DFT results

* bare Co(0001), surface Co atom (bonded to 9 Co, and to Cl of the adsorbate; 0.1 Å above the adsorbate-free surface's top heavy atom; one of 6 alike) beside reacted BCl3 (split into BCl (on Co) and 2 × Cl (on Co)), coverage 1.19 per nm²: r²SCAN+rVV10 (remark: other products may be lower) d_min(Co–Co) 2.41 angstrom, longest Co–Co bond length 2.55 angstrom, Co–Cl bond length to the adsorbate 2.33 angstrom